First-principles data

Formula; Space group; Case; Theory; Result
Hg6ZnSeTe6; R3m, no. 160; +2% biaxial strain in the (0001) plane, other dimensions held; DFT (PBE); "average nearest-neighbor distance ⟨d_NN⟩ 2.833 Å; shortest center-to-vertex distance in the Te coordination polyhedron 2.698 Å; distance from Te to its farthest first-shell neighbor 2.909 Å"
CdHgPBr; Pmm2, no. 25; at 8 GPa; B3LYP; calculated E_g (direct) 2.693 eV
rock salt zirconium monocarbide; -; -; rSCAN; calculated band gap E_g 0.0 eV
HfSSe; -; two-dimensional crystal; DFT (PBEsol); ionization energy 5.7 eV